orthorhombic intermetallic Cu2NiSn (Cmcm, No. 63) was studied in DFT (PBE), where its a equals 5.403 angstrom, its lattice parameter b equals 9.606 angstrom, its unit-cell edge length c equals 4.312 angstrom, its mass density equals 9.038 g cm⁻³, its mean NN distance equals 2.593 angstrom and its closest atom–atom distance equals 2.543 angstrom. Within rVV10+SOC, tetragonal ordered PbSe0.5S0.5 (P4/mmm, No. 123) is found to have a bulk modulus of 51 GPa. Phosphorus-site silicon in cubic ordered InAs0.25P0.75 (P-43m, No. 215) (1 out of 12) was studied in DFT (PBE) (remark: doubtful), where its energy of substitution equals 1.58 eV. P substituting for S (site 1 of 2) in 4H-ZnS (P63mc) (1 in 16) was studied in RPBE (remark: doubtful: the moment doesn't fit the electron count, so bands are partly filled on this k-mesh), where its calculated width of the largest electronic gap close to E_F equals 2.351 eV and its calculated gap between the highest occupied and lowest unoccupied levels equals 0.000 eV. In experiments on undoped ZnS (4H, P63mc), the band gap is 3.85 eV. Within DFT (LDA), a sheet of In4TeSeS2 (Pm) (2 layers) (remark: doubtful) is found to have an electron affinity (EA) of 4.49 eV. The (100) surface of tetragonal potassium magnesium arsenide (KMgAs) (P4/nmm, No. 129) (t_film = 4.6 Å) was studied in HSE06@PBE, where its calculated bandgap equals 1.60 eV. Within DFT (PBEsol), orthorhombic ordered PbSe0.5Te0.5(110) (Pmc21, No. 26) (t_film = 6.3 Å) is found to have a VBM depth below vacuum of 4.49 eV. Neutral antisite zinc on the cadmium sublattice in monoclinic CdZn3S3Se (Cm, No. 8) ((001) biaxial strain ε = +1.6% (indexed on the ordered crystal's axes), 32 atoms per cell) was studied in DFT (PBE), where its average outward relaxation of the first-neighbor shell around the defect equals -0.137 angstrom and its largest displacement of a host atom equals 0.164 angstrom.